TiO (space group Fm-3m) by HSE -> DOS within ~0.2 eV of E_F 0.457 states/eV per atom, mean Fermi velocity ⟨v_F⟩ 7.933 10⁵ m/s
Co1 Si2 V5 (space group P-4m2), +3.6% uniaxial strain along [110], other dimensions held by GGA-PBEsol -> DOS within ~0.2 eV of E_F 0.793 states/eV per atom, strain energy 17.11 meV per atom, longitudinal stress in uniaxial tension (+) or compression (−) 12.30 GPa
Cu1 In1 Pd1 Zr1 (space group F-43m) by HSE -> DOS within ~0.2 eV of E_F 0.264 states/eV per atom, mean Fermi velocity ⟨v_F⟩ 5.963 10⁵ m/s
Cu2 Mg2 Si3 (space group C2/m) by r²SCAN -> average of the 10 shortest interatomic distances from the Cu site 2.637 Å
HfSi3C4 (space group Amm2), Amm2 order by AK13 -> median energy of optical excitations 6.292 eV
Nb2 Te6 W1 (space group C2/m) by TM (remark: doubtful: it includes the strain energy of another functional's geometry) -> enthalpy of formation -0.38 eV/atom
FeCo2Pd (space group P3m1) by PBEsol+SOC -> DOS within ~0.2 eV of E_F 0.965 states/eV per atom, maximum spin magnetic moment on a single atom 2.654 μB, maximum absolute site-resolved orbital moment m_orb 0.093 μB
TaW2ReS8 (space group Cm), -1% uniaxial strain along [001] by rev-vdW-DF2 -> DOS within ~0.4 eV of E_F 0.367 states/eV per atom, strain energy 1.247 meV per atom, longitudinal stress in uniaxial tension (+) or compression (−) -1.982 GPa